Calculated properties

## otherwise H-covered Si(001)-2×1, band of the rock of GeH3 bonded to Ge (4 modes per cell) at the reacting site after the step Ge2H6(g) → GeH3* + GeH3* (at neighbouring atoms of two dimers in one row (bare Ge and bare Ge)), 2.4 nm² cell
DFT (PBEsol) results
remark: not checked against measurements; the product may have lower forms
infrared intensity (per cell, field normal to the surface): 1.4 km/mol